Computed values

DFT-r2SCAN predicts that ScRu2Al (space group Fm-3m) has a compression modulus of 180 GPa.
DFT-r2SCAN predicts that ZrTi4N4 (space group I4/m) has a compression modulus of 243 GPa.